Calculated properties

Task: estimate the the study of a defect (r2SCAN, against HSE06's band edges) result for indium-site sodium in InS in No. 58.
Answer: defect's formation energy in mid-gap, under the growth that favours it 2.40 eV